DFT results

Mn4Co5Ga (space group P4/mmm) by r²SCAN => intermediate principal plasma energy normalized to the largest 1, total solar absorptance of a smooth, flat surface 44 %, daylight transmittance at a film thickness of 10 nm 24 %, localized surface plasmon resonance quality factor −ε_1/ε_2 at 300 nm 0.27, reflectance (300 nm) 56 %, ΔR between polarizations at 300 nm 0 points
orthorhombic C2 Si1 V4 (space group Cmcm) by r²SCAN => intermediate principal plasma energy normalized to the largest 0.92, total solar absorptance of a smooth, flat surface 42 %, daylight transmittance at a film thickness of 10 nm 24 %, localized surface plasmon resonance quality factor −ε_1/ε_2 at 633 nm 0.04, reflectance (633 nm) 56 %, ΔR between polarizations at 633 nm 8 points
orthorhombic Mo5 Nb1 (space group Cmmm) by r2SCAN+rVV10 => intermediate principal plasma energy normalized to the largest 0.97, total solar absorptance of a smooth, flat surface 33 %, daylight transmittance at a film thickness of 10 nm 14 %, localized surface plasmon resonance quality factor −ε_1/ε_2 at 1064 nm 0.46, reflectance (1064 nm) 70 %, ΔR between polarizations at 1064 nm 1 points
TiTe5 (space group Cmcm) by r²SCAN => intermediate principal plasma energy normalized to the largest 0.97, total solar absorptance of a smooth, flat surface 49 %, daylight transmittance at a film thickness of 10 nm 31 %, localized surface plasmon resonance quality factor −ε_1/ε_2 at 633 nm 0.00, reflectance (633 nm) 47 %, ΔR between polarizations at 633 nm 25 points
cubic Os4 Sc11 (space group Fm-3m) by r²SCAN => intermediate principal plasma energy normalized to the largest 1, total solar absorptance of a smooth, flat surface 50 %, daylight transmittance at a film thickness of 200 nm 0.00 %, localized surface plasmon resonance quality factor −ε_1/ε_2 at 555 nm 0.00, reflectance (555 nm) 48 %, ΔR between polarizations at 555 nm 0 points
cubic Bi3 Np1 (space group Pm-3m) by r²SCAN => intermediate principal plasma energy normalized to the largest 1, total solar absorptance of a smooth, flat surface 34 %, daylight transmittance at a film thickness of 10 nm 14 %, localized surface plasmon resonance quality factor −ε_1/ε_2 at 633 nm 0.20, reflectance (633 nm) 65 %, ΔR between polarizations at 633 nm 1 points
tetragonal Cr1 Ga2 (space group P4/mmm) by r²SCAN => intermediate principal plasma energy normalized to the largest 1, total solar absorptance of a smooth, flat surface 53 %, daylight transmittance at a film thickness of 10 nm 18 %, localized surface plasmon resonance quality factor −ε_1/ε_2 at 633 nm 0.00, reflectance (633 nm) 46 %, ΔR between polarizations at 633 nm 22 points
cubic Hf1 Ni12 Zn3 (space group Im-3m) by r²SCAN => intermediate principal plasma energy normalized to the largest 1, total solar absorptance of a smooth, flat surface 35 %, daylight transmittance at a film thickness of 10 nm 18 %, localized surface plasmon resonance quality factor −ε_1/ε_2 at 633 nm 0.37, reflectance (633 nm) 66 %, ΔR between polarizations at 633 nm 0 points
tetragonal Ga8 Se1 (space group I4/mmm) by r²SCAN => intermediate principal plasma energy normalized to the largest 0.92, total solar absorptance of a smooth, flat surface 13 %, daylight transmittance at a film thickness of 200 nm 0.00 %, localized surface plasmon resonance quality factor −ε_1/ε_2 at 555 nm 2.35, reflectance (555 nm) 89 %, ΔR between polarizations at 555 nm 0 points
monoclinic S1 Te1 Ti1 (space group P2_1/m) by r2SCAN+D4 => intermediate principal plasma energy normalized to the largest 0.82, total solar absorptance of a smooth, flat surface 58 %
monoclinic C3 Ge1 Nb6 (space group P2_1/m) by r²SCAN => intermediate principal plasma energy normalized to the largest 0.65, total solar absorptance of a smooth, flat surface 42 %, daylight transmittance at a film thickness of 10 nm 21 %, localized surface plasmon resonance quality factor −ε_1/ε_2 at 633 nm 0.00, reflectance (633 nm) 56 %, ΔR between polarizations at 633 nm 2 points
filled β-Mn-type Mo3Ni2N by r²SCAN => intermediate principal plasma energy normalized to the largest 1, total solar absorptance of a smooth, flat surface 36 %, daylight transmittance at a film thickness of 200 nm 0.00 %, localized surface plasmon resonance quality factor −ε_1/ε_2 at 555 nm 0.10, reflectance (555 nm) 63 %, ΔR between polarizations at 555 nm 0 points